First-principles data

compound & space group & case & method & remark & result \\
\hline
Cs3Y(PO4)2 & P21 & Cs vacancy, site 2a at 0.01 0 0.3 & r²SCAN with HSE06 band edges & further charges may be stable & trap level Et − Ev (0/−) 1.53 eV; trap depth Ec − Et (0/−) 4.73 eV \\
Gd2OSe2 & Pnma & (001) surface plane, Se termination above Gd, Gd, O, Se and Se & r2SCAN meta-GGA & - & vertical relaxation of surface selenium (negative towards the centre of the slab) -0.10 angstrom \\